| Formula | Space group | Case | Theory | Remark | Result |
|---|---|---|---|---|---|
| K2NiF4-type Ca₂SiO₄ | - | Au incorporated on the Ca sublattice, 1-in-10 replacement | r2SCAN+rVV10 | - | total magnetic moment per cell 1 Bohr magnetons; maximum spin magnetic moment on a single atom 0.428 Bohr magnetons |
| Ta2W2O11 | R-3m | Zr substituting for Ta, 1 in 4 | r2SCAN+rVV10 | - | total magnetic moment per cell 1 Bohr magnetons; maximum spin magnetic moment on a single atom 0.267 Bohr magnetons |
| trigonal Pt₃Ni₄Ge₄ (platinum nickel germanide) | P3m1 | Fe incorporated on the Pt sublattice (14-fold site), 1-in-9 replacement | PBEsol | doubtful | total magnetic moment per cell 1.556 Bohr magnetons |
| trigonal Cd₇HgS₂Se₆ | P3m1 | neutral Hg on the S site (next to 3 Cd and 1 Hg), supercell size: 32 atoms | r2SCAN+D3(BJ) | - | total magnetic moment per cell 0.000 Bohr magnetons; maximum spin magnetic moment on a single atom 0.000 Bohr magnetons |
| magnetite (Fe3O4) | Fd-3m | Br substituting for O, 1 in 16 | HSE12 | - | total magnetic moment per cell 55 Bohr magnetons; maximum spin magnetic moment on a single atom 4.220 Bohr magnetons |
| tetragonal K₃PdH₅ (potassium palladium hydride) | P4/mbm | Ba incorporated on the K sublattice (10-fold site), 1-in-12 replacement | r2SCAN+D3(BJ)-ATM | - | total magnetic moment per cell 0.978 Bohr magnetons; maximum spin magnetic moment on a single atom 0.073 Bohr magnetons |
| K2TeBr4I2 | C2/m | neutral I vacancy, 36-atom cell | PBEsol | - | total magnetic moment per cell 1 Bohr magnetons; maximum spin magnetic moment on a single atom 0.319 Bohr magnetons |
| alpha-cristobalite GeO2 | P41212 | Rh substituting for Ge, 1 in 8 | r2SCAN | - | total magnetic moment per cell 1.001 Bohr magnetons; maximum spin magnetic moment on a single atom 0.634 Bohr magnetons |
| monoclinic HfS₃ (hafnium sulfide) | P2₁/m | Na incorporated on the Hf sublattice, 1-in-8 replacement | r2SCAN+rVV10 | - | total magnetic moment per cell 1 Bohr magnetons; maximum spin magnetic moment on a single atom 0.153 Bohr magnetons |
| K4ThO4 | C2/m | neutral K vacancy (5-fold site), 27-atom cell | r2SCAN+rVV10 | - | total magnetic moment per cell 1 Bohr magnetons; maximum spin magnetic moment on a single atom 0.179 Bohr magnetons |
| In5GaTeSe5 | P3m1 | neutral In vacancy (site 1 of 5), 36-atom cell | HSE06+D3(BJ) | doubtful | total magnetic moment per cell 0.000 Bohr magnetons; maximum spin magnetic moment on a single atom 0.000 Bohr magnetons |
| U3Pd3Sb4 | I-43d | Si substituting for Sb, 1 in 16 | PBEsol | - | total magnetic moment per cell 23 Bohr magnetons; maximum spin magnetic moment on a single atom 1.921 Bohr magnetons |